With r2SCAN, we obtain for Au4Pd6LaCa (Immm, No. 71) an atomic volume of 19.2 Å^3/atom.